First-principles data

r2SCAN meta-GGA run on an O vacancy with added Se near the interface of amorphous SiO2 on amorphous InGaZnO4 (model 2), 0.5 Å into the amorphous InGaZnO4 from interface 1 (remark: one site in one model; includes a wider rearrangement of the stack; a lower structure may be missing; not checked against measurements) finished: passivation reaction energy (negative if exothermic) exchanging atoms with trigonal Se (Fermi level at mid-gap of amorphous InGaZnO4) = 0.19 eV, passivation reaction energy (negative if exothermic) from H2Se, releasing H2 (Fermi level at mid-gap of amorphous InGaZnO4) = 0.03 eV
r2SCAN meta-GGA run on oxygen vacancy with incorporated selenium near the interface between amorphous Al2O3 and the amorphous InGaZnO4 beneath it, in the amorphous Al2O3, 0.6 Å away from interface 1 (remark: one site in one model; a lower structure may be missing; the passivant doesn't stay bonded at the defect; includes a wider rearrangement of the stack; its depth differs with its charge; not checked against measurements) finished: passivation reaction energy (negative if exothermic) exchanging atoms with trigonal Se (Fermi level at mid-gap of amorphous InGaZnO4) = 2.24 eV, passivation reaction energy (negative if exothermic) from H2Se, releasing H2 (Fermi level at mid-gap of amorphous InGaZnO4) = 2.07 eV